Computed values

delta-lithium aluminum oxide, aluminum-site mercury, 1 in 10; PBEsol; calculated largest energy gap near the Fermi level: 3.566 eV; calculated HOMO-LUMO gap: 0.276 eV
trigonal TiTaC2(10-10) slab in P-3m1, No. 164, 8.9 Å film; PBEsol; specific surface energy: 4.05 J m⁻²
cubic Pd6Ag2B in Fm-3m, No. 225; PET-OMat-S (machine-learned potential); Hill shear modulus: 46.29 GPa; polycrystalline Young's modulus (Hill): 125.2 GPa; elastic tensor component C11: 192.9 GPa; elastic tensor component C12: 115.7 GPa; elastic tensor component C44: 52.27 GPa; Poisson's ratio (Hill): 0.352
tetragonal Ba2F2BrI in P4mm, No. 99, neutral hydrogen at an interstitial site, 24-atom cell; r2SCAN; cell spin magnetic moment: 1 Bohr magnetons
monoclinic Sn3Ge5Se3Te5 in Pm, No. 6, neutral native tin interstitial, 32-atom cell; HSE06; calculated HOMO-LUMO gap: 0.000 eV
tetragonal Sc3PdAg2 in P4/mmm, No. 123; BEEF-vdW; N(E) within ~0.4 eV of EF: 0.967 states/eV per atom
Ni3Cu in C2/m; PBEsol; cell parameter a: 8.173 Å; cell parameter along the b axis: 2.461 Å; unit-cell parameter c: 4.274 Å; ρ_calc: 9.401 g/cc; average nearest-neighbor distance: 2.448 Å; cell angle beta (conventional cell): 100.1 °
trigonal Au2CuSn3 in P312, No. 149, neutral copper-on-gold antisite (next to 2 Cu and 6 Sn), 36-atom cell; r2SCAN+SOC; N(E) within ~0.4 eV of EF: 0.361 states/eV per atom
orthorhombic Zr6Co6LiNi2 in Immm, No. 71; PET-OMat-S (machine-learned potential); aggregate shear-wave velocity VS: 2.049 km s⁻¹; θD from the mean sound velocity: 277.8 K
NiS2, sheet; HISS+SOC; conduction band minimum below the vacuum level: 3.63 eV
orthorhombic ScTi5Co6(0 0 1) slab in Immm, No. 71, 12.6 Å film; PET-OMat-S (machine-learned potential); specific surface energy: 1.92 J m⁻²
rhombohedral BaPdAg2(10-10) slab in R-3m, No. 166, 8.0 Å film; LDA; calculated band gap: 0.00 eV